low-density non-crystalline InGaZnO4 (mass density 4.75 g/cm³), Zn atom (bonded to 4 O; 3.29 Å from the defect) at an O vacancy (charge +2; the missing O was bonded to 1 In and 3 Zn; nearest metals In at 2.0 Å, Zn at 2.0 Å, Zn at 2.3 Å, Zn at 3.1 Å and Zn at 3.2 Å) / r²SCAN (remark: not checked against measurements; a learned potential made the glass; without the cell's charged background, about 0.2 eV higher per unit of positive charge; with the core hole its sign may differ) / ΔE_B(Zn 1s, initial state) with respect to the pristine-film Zn average -0.29 eV / initial-state contribution to the Zn 1s binding energy shift, referenced to the same atom with no defect present -0.09 eV